Calculated properties

Task: estimate the ωB97X-D3(BJ) result for gaseous Te(NH2)(OtBu)⁻ (doublet, anion of: amido(tert-butoxo)tellurium).
Answer: Hirshfeld charge of the tellurium atom -0.12 e, Hirshfeld charge of the amido ligand -0.30 e, t-butoxide ligand charge (Hirshfeld) -0.57 e, Hirshfeld spin population on the Te atom 0.66, Hirshfeld spin population on the NH2 ligand 0.19 and Hirshfeld spin density on the OtBu ligand 0.15